Computed values

Q: What does optB88-vdW//rev-vdW-DF2 give for CH<sub>2</sub>CH<sub>2</sub>OH/Ir(111) with 1.9 EtCp nm⁻² preadsorbed (A = 1.61 nm²) (remark: the same calculation in rev-vdW-DF2 missed its lab check on clean surfaces; the clean surface's cell may differ in width)?
A: The adsorption energy difference from the bare surface (positive if weaker) is 0.17 eV.

Task: estimate the RPBE//rev-vdW-DF2 result for atomic H adsorbed on Al/Ni-terminated NiAl(110) precovered with 3.0 Me-amd per nm² (1.64 nm² cell, Me-amd: N,N'-dimethylacetamidinate) (remark: the same calculation in rev-vdW-DF2 missed its lab check on clean surfaces; the clean surface's cell may differ in width).
Answer: adsorption energy difference from the bare surface (positive if weaker) -0.06 eV

Task: estimate the r2SCAN+rVV10//rev-vdW-DF2 result for CH<sub>3</sub>CH<sub>2</sub>OH/Mo(110) with 2.3 EtCp nm⁻² preadsorbed (A = 1.75 nm²) (remark: the same calculation in rev-vdW-DF2 missed its lab check on clean surfaces; the clean surface's cell may differ in width; it binds differently on the clean surface).
Answer: adsorption energy difference from the bare surface (positive if weaker) 0.52 eV

Task: estimate the RPBE//rev-vdW-DF2 result for HI on MeCp-covered Rh(111) (MeCp coverage 1.9 nm⁻²) (A = 1.57 nm²) (remark: the same calculation in rev-vdW-DF2 missed its lab check on clean surfaces; a bond is so stretched that an adsorbate may be little more than its pieces; includes a transfer of charge that depends on the cell, and is probably overstated; an adsorbed state may be short-lived; the clean surface's cell may differ in width).
Answer: adsorption energy difference from the bare surface (positive if weaker) 0.16 eV

Task: estimate the optB88-vdW//rev-vdW-DF2 result for SiH2I2 adsorbed on Co/Si-terminated CoSi(100) precovered with 1.9 (Cp) per nm² (1.56 nm² cell) (remark: the same calculation in rev-vdW-DF2 missed its lab check on clean surfaces; it may split as it lands; an adsorbate has partly split; an adsorbed state may be short-lived; the clean surface's cell may differ in width).
Answer: adsorption energy difference from the bare surface (positive if weaker) -0.07 eV

Q: What does rev-vdW-DF2 give for SiH3 adsorbed on Si-terminated IrSi(011) (axes b < a < c) precovered with 8.9 CH3 per nm² (A = 1.57 nm²) (remark: this method missed its lab check on clean surfaces; an adsorbed state may be short-lived; the layer has a lower arrangement that the search missed)?
A: The adsorption energy difference from the bare surface (positive if weaker) is 0.64 eV.

Task: estimate the rev-vdW-DF2 result for Ru(CH3)Cp(CO)2 adsorbed on Ru(0001) precovered with 6.3 CH3 per nm² (A = 1.59 nm²) (remark: this method missed its lab check on clean surfaces; the layer rearranges into a higher form than its reference, and a lower one may exist; it may split as it lands; the search may have missed a lower arrangement of the layer).
Answer: adsorption energy difference from the bare surface (positive if weaker) 1.60 eV

Task: estimate the r2SCAN+rVV10//rev-vdW-DF2 result for WF<sub>6</sub> on the Si-terminated (112) surface of tetragonal WSi<sub>2</sub> bearing 4.8 CH<sub>3</sub> species per nm² (A = 1.24 nm²) (remark: the same calculation in rev-vdW-DF2 missed its lab check on clean surfaces; it binds differently on the clean surface).
Answer: adsorption energy difference from the bare surface (positive if weaker) 0.91 eV

Q: What does RPBE//rev-vdW-DF2 give for MoOCl<sub>4</sub> on Si-terminated tetragonal MoSi<sub>2</sub>(112) with 16.9 preadsorbed Si atoms/nm² (A = 1.24 nm²) (remark: the same calculation in rev-vdW-DF2 missed its lab check on clean surfaces; the surface itself rearranges; the layer rearranges into a lower form than its reference; it may split as it lands; the layer has a lower arrangement that the search missed)?
A: The adsorption energy difference from the bare surface (positive if weaker) is 0.59 eV.

Task: estimate the rev-vdW-DF2 result for SiH<sub>3</sub>N(CH<sub>3</sub>)<sub>2</sub> adsorbed on Ni/Si-terminated NiSi(111) precovered with 1.9 dmap per nm² (1.54 nm² cell, dmap: 1-dimethylamino-2-propoxide) (remark: this method missed its lab check on clean surfaces; an adsorbed state may be short-lived; it may split as it lands; the layer has a lower arrangement that the search missed; the clean surface's cell may differ in width; it binds differently on the clean surface).
Answer: adsorption energy difference from the bare surface (positive if weaker) 0.21 eV

Task: estimate the RPBE//rev-vdW-DF2 result for SiCl adsorbed on Si-terminated Mo<sub>3</sub>Si(110) with 14.8 × 10¹⁴ atoms/cm² of predeposited Si (A = 1.35 nm²) (remark: the same calculation in rev-vdW-DF2 missed its lab check on clean surfaces; the layer has a lower arrangement that the search missed; the clean surface was searched harder than the layer).
Answer: adsorption energy difference from the bare surface (positive if weaker) 0.69 eV

Q: What does RPBE//rev-vdW-DF2 give for SiH<sub>3</sub>SiH<sub>2</sub>SiH<sub>2</sub> on the Si-terminated CoSi<sub>2</sub>(111) surface bearing 1.3 N,N′-diisopropylacetamidinate ligands per nm² (1.49 nm² cell, iPr-amd: N,N'-diisopropylacetamidinate) (remark: the same calculation in rev-vdW-DF2 missed its lab check on clean surfaces; a pose with a barely broken bond is lower; an adsorbed state may be short-lived; the clean surface was searched harder than the layer; the clean surface's cell may differ in width)?
A: The adsorption energy difference from the bare surface (positive if weaker) is 1.20 eV.